DFT results

Task: estimate the r²SCANh result for Ag$_{31}$(TeI)(SO$_4$)$_8$Te$_7$ [P1].
Answer: volume 17 Å³ per atom

Task: estimate the r²SCAN result for In$_2$AsP [I$\bar{4}$2d].
Answer: theoretical band gap 0.6 eV

Task: estimate the r²SCAN result for Ta$_{10}$NbPd [P4/mmm].
Answer: phonon-limited resistivity at 300 K 25 μΩ cm

Q: What does RPA on RPBE's orbitals, for r²SCAN's lowest face give for LiTaAl2 [P4/mmm]?
A: The surface energy by the RPA is 1.08 J/m².

Task: estimate the r²SCAN result for MnNi$_8$Zn$_3$N$_3$ [Pmmm] (remark: the magnetic order is undecided).
Answer: magnetic moment 0.1 μB per atom

Q: What does r²SCAN give for the K$_2$LiGdH$_6$ (100) surface [Fm$\bar{3}$m]?
A: The surface energy is 0.3 J/m².

Task: estimate the r²SCAN result for Zn$_4$BeS$_5$ [I$\bar{4}$m2].
Answer: magnetic moment 0.0 μB per atom

Q: What does HSE give for PdAlF$_5$ [C2/c]?
A: The theoretical least direct gap is 3.87 eV.

Q: What does r²SCAN+rVV10 give for Mo$_7$Se$_{20}$ [P3]?
A: The magnetic moment is 0.0 μB per atom.

Q: What does r²SCAN give for the FeAl (102) surface [P2$_1$/m]?
A: The surface energy is 1.8 J/m².

Q: What does r²SCAN give for Y2AcSeS3 [Cmcm]?
A: The magnetic moment is 0.0 μB per atom.

Q: What does r²SCAN give for HgZnF$_4$ [I4$_1$/a] (spin-unpolarized)?
A: The density is 7.26 g/cm³ and the cohesive energy is 2.98 eV/atom.

Task: estimate the r²SCAN+U ΔSCF, scaled to measurement result for LaGdCl$_6$ [R3].
Answer: estimated energy of Ce³⁺'s lowest 4f-5d absorption 3.65 eV

Task: estimate the r²SCAN+rVV10 result for U(HPO$_3$)$_2$ [P$\bar{3}$m1].
Answer: volume 14 Å³ per atom

Q: What does r²SCAN give for Sr$_7$Ge$_2$S$_6$ [Fmm2]?
A: The density is 3.57 g/cm³, the energy above competing phases is 163 meV/atom and the cohesive energy is 4.46 eV/atom.

Q: What does r²SCAN+rVV10 give for the MgSb$_2$ (114) surface [Immm]?
A: The surface energy is 0.5 J/m².